First-principles data

HfCu<sub>12</sub> (#139) | r2SCAN | Hf 5d contribution to N(E<sub>F</sub>) in states per eV per Hf atom: 1.11 | Cu 3d contribution to N(E<sub>F</sub>) in states per eV per Cu atom: 0.11
ScMg<sub>8</sub>Pd<sub>6</sub> (#148) | r2SCAN | Sc 3d contribution to N(E<sub>F</sub>) in states per eV per Sc atom: 0.71 | Pd 4d contribution to N(E<sub>F</sub>) in states per eV per Pd atom: 0.10
Zr<sub>3</sub>N<sub>2</sub> (#71) | r2SCAN | Zr 4d contribution to N(E<sub>F</sub>) in states per eV per Zr atom: 0.56 | N 2p contribution to N(E<sub>F</sub>) in states per eV per N atom: 0.089
beta-Ag<sub>2</sub>Te | r2SCAN | Ag 4d contribution to N(E<sub>F</sub>) in states per eV per Ag atom: 0.004 | Te 5s contribution to N(E<sub>F</sub>) in states per eV per Te atom: 0.00 | Te 5p contribution to N(E<sub>F</sub>) in states per eV per Te atom: 0.029